crystal & symmetry & method & remark & β of the conventional cell [°] \\
\hline
Li4Zr2Se3S3 & Cm & PBEsol & doubtful & 95.74 \\